1. C12H8Cl2N2 [P21/c, #14]: r2SCAN+rVV10 distance to the convex hull 391 meV/atom, crystal binding energy relative to isolated atoms 5.10 eV atom⁻¹, calculated density 1.60 g/cc
2. Cs2AmCl8 [C2/m]: r2SCAN+rVV10 distance to the convex hull 36 meV/atom, crystal binding energy relative to isolated atoms 3.15 eV atom⁻¹, calculated density 3.54 g/cc, formation enthalpy with spin-orbit coupling -1.846 eV atom⁻¹